Computed values

compound & symmetry & theory & remark & λ & transport electron-phonon coupling constant λ$_{tr}$ along a & λ$_{tr}$ (∥ b) & λ$_{tr}$,c & logarithmic mean phonon energy, ω$_{log}$ [meV] \\
\hline
Nb$_{3}$B$_{4}$ & Immm, orthorhombic & RPBE & not checked against measurements & 0.335 & 0.329 & 0.352 & 0.352 & 34.6 \\
CaAu$_{2}$ & Imma, orthorhombic & PBEsol & not checked against measurements & 0.271 & 0.260 & 0.282 & 0.259 & 6.62 \\
CaNiIn4 & Cmcm & RPBE & not checked against measurements & 0.341 & 0.325 & 0.341 & 0.341 & 9.43 \\